DFT results

Formula	Functional	Remark	Result
a-Se₀.₄₉Ge₀.₃₇Te₀.₁₄	r2SCAN+rVV10	a learned potential made the glass	material density 4.585 g/cm3; modulus of elasticity 20.392 GPa; average atomic coordination 2.720; average bond distance 2.446 Å; formation energy -0.137 eV atom⁻¹
a-Te₀.₄₅As₀.₄₄Ge₀.₁₁	a learned potential	-	mass density ρm 5.160 g/cm3; atomic density 31.589 atoms/nm³; average coordination number Z 2.731